crystal, symmetry, case, functional, "near-Fermi-level density of states (DOS, window half-width ≈ 0.4 eV) [states/eV per atom]"
NiS, P-3m1, "neutral Ni interstitial, 36-atom cell", DFT-LDA, 0.694
α-WSi2, -, "Mo replacing W (Mo_W), under -2.4% of biaxial strain in the (001) plane, 1 in 9", r2SCAN+rVV10, 0.112
YCoGa5, P4/mmm, "Fe replacing Co (Fe_Co), 1 in 4", DFT-LDA, 0.365
ordered Hf0.2Zr0.8Se2, R-3m, -, GFN1-xTB (tight binding), 1.052